InGaZnO4 in P2/m, F on O's site next to interstitial F, Ga and Zn ordered in rows, charge 0, on the O site with 2 Ga at 1.89 to 1.90 Å and 2 Zn at 1.99 to 2.34 Å, atom: F with 1 Ga at 1.90 Å, 2 Zn at 1.95 to 2.16 Å, 1 F at 2.24 Å and 2 O at 2.35 to 2.36 Å, part of the defect by HSE06 ΔSCF on r2SCAN geometries (remark: such values missed their lab check, which had only other elements) → ΔE_B(F 1s) relative to F_O (q = +1) -1.36 eV
fluorinated α-Al2O3(0001) with 15.3 F/nm², reaction Al(NMe2)2* + F* + Ga(NMe2)3(g) → Al(NMe2)3* + GaF(NMe2)2(g) at a top Al atom (originally bonded to 3 O and 3 F), surface unit cell of 1.37 nm² by r2SCAN+rVV10 (remark: not checked against measurements; a state may be metastable; the last uptake includes an O atom's return to its site) → ligand uptake energy (negative = exothermic) 1.47 eV
GaSb, substitutional Mg impurity at the Ga site, q = -1, without phonon-carrier scattering by r2SCAN + T-matrix and Boltzmann transport (remark: this method missed its lab check on dopants that give free carriers; the defect's scattering is probably a little low) → critical defect density n_c for a 10% loss of lattice thermal conductivity (LTC) at 300 K 1.3e+19 cm^-3, critical defect density n_c for a 50% loss of lattice thermal conductivity (LTC) at 300 K 2e+20 cm^-3
SiO2(101) (α-cristobalite, 4.9 single silanols/nm²), band of the symmetric C-H stretch of CH3 bonded to N (4 modes per cell) at the reacting site after the step O-H* + SiMe2(NMe2)2 → O-SiMe(NMe2)2* + CH4, 1.6 nm² supercell by r2SCAN+rVV10 (remark: such values missed their lab check in r2SCAN+rVV10; the product may have lower forms) → intensity-weighted average harmonic wavenumber 2960 cm-1, anharmonic frequency (Morse estimate) 2831 cm-1, harmonic wavenumber ν̃ of the deuterated analogue (D instead of H) 2129 cm-1
Si2N2O in Cmc21, no. 36, O vacancy defect adjacent to N on the O site, q = -1 by r2SCAN (remark: such values missed their lab check) → initial-state chemical shift of the nitrogen 1s binding energy for one atom 1.7 Å from the centre of the defect, referenced to the perfect lattice -2.96 eV, initial-state N 1s core-level shift (CLS) in binding energy vs. pristine bulk, mean over 2 atoms 2.2 Å from the defect centre -0.87 eV, initial-state N 1s core-level shift (CLS) in binding energy vs. pristine bulk, mean over 2 atoms 2.6 Å from the defect centre -0.56 eV, initial-state N 1s core-level shift (CLS) in binding energy vs. pristine bulk, mean over 2 atoms 3.4 Å from the defect centre -0.94 eV, initial-state N 1s core-level shift (CLS) in binding energy vs. pristine bulk, mean over 2 atoms 3.5 Å from the defect centre -0.41 eV, initial-state N 1s core-level shift (CLS) in binding energy vs. pristine bulk, mean over 2 atoms 3.8 Å from the defect centre -0.86 eV
unimolecular decomposition of GaCl(OH)2(g) to Ga(OH)2(g) and Cl(g) by B2GP-PLYP-D3(BJ)//ωB97X-D3(BJ) (remark: not checked against measurements) → bond strength (BDE, 0 K) 4.25 eV
amorphous indium-gallium oxide (1:1 In:Ga), O atom (bonded to 3 Ga; 2.58 Å from the defect) at an O vacancy (charge 0; the missing O was bonded to 1 In and 2 Ga; nearest metals Ga at 1.6 Å, In at 1.6 Å, Ga at 2.7 Å, Ga at 3.0 Å and In at 3.2 Å) by LAK on r2SCAN geometries (remark: such values missed their lab check; a learned potential made the glass) → ¹⁷O quadrupolar coupling constant C_Q 4.49 MHz
H-saturated 4H-SiC(0001) with single-bilayer steps, reaction H* → H(g) (desorption of a radical) at a surface C atom at a step's edge, surface cell area 2.62 nm² by rev-vdW-DF2//r2SCAN+rVV10 (remark: not checked against measurements) → E_des 4.53 eV